{"compound": "Cu2InSn", "space_group": "P-6m2", "system": "superlattice, 1/1 stacking", "method": "PBEsol", "formation energy [eV atom⁻¹]": -0.03}